DFT results

With r2SCAN+rVV10, we obtain for B1 neodymium monoselenide an imaginary part of the interband dielectric function at 0.5 eV of 2.2, an imaginary part of the interband dielectric function at 0.75 eV of 1.2, an imaginary part of the interband dielectric function at 1 eV of 1.1, an imaginary part of the interband dielectric function at 1.25 eV of 1.1, an imaginary part of the interband dielectric function at 1.5 eV of 1.1 and an imaginary part of the interband dielectric function at 2 eV of 1.1.
With r2SCAN+rVV10, we obtain for Tl₅FrBr₆ [C2/m] an effective mass of electrons at an angle of 7° to the crystallographic c axis of 0.45 mₑ, a conduction-band effective mass along b of 0.56 mₑ and an electron effective mass m* along a direction tilted 7° from the reciprocal axis a* of 0.62 mₑ.
With DFT (r2SCAN), we obtain for SnGa₃In₂ [C2/c] a calculated bandgap energy of 0.00 eV.
Calculations on ZrCu2Al2 [I4/mmm] with DFT (r2SCAN) yield an imaginary part of the interband dielectric function at 3 eV of 16 and an imaginary part of the interband dielectric function at 5 eV of 8.7.